We ran r²SCAN on a Ru<sub>Pt</sub> center in PtN<sub>2</sub> [Pa-3] (site fraction 1/8) (remark: doubtful: the moment doesn't fit the electron count, so bands are partly filled on this k-mesh) and found that its net spin moment of the cell is 1.611 μB and its largest spin moment on one atom is 0.971 μB.
We ran r2SCAN+rVV10 on Nb<sub>2</sub>Sb<sub>12</sub>Te<sub>21</sub> [P1] (close dopant pair) and found that its net spin moment of the cell is 2 μB, its largest spin moment on one atom is 0.829 μB and its interaction energy of the pair (negative for attraction) is -0.066 eV.
We ran mBEEF on a Ga<sub>Zn</sub> center (site 2 of 2) in MnZn<sub>3</sub>Te<sub>4</sub> [P-42m] (site fraction 1/12) (remark: doubtful: the moment doesn't fit the electron count, so bands are partly filled on this k-mesh) and found that its net spin moment of the cell is 0.780 μB and its largest spin moment on one atom is 4.341 μB.
When a H<sub>i</sub><sup>0</sup> center in Cu<sub>2</sub>MnZrS<sub>4</sub> [Fmm2] (cell size N<sub>atoms</sub> = 32) is calculated with GGA-PBEsol, the net spin moment of the cell is 1 μB and the largest spin moment on one atom is 3.910 μB.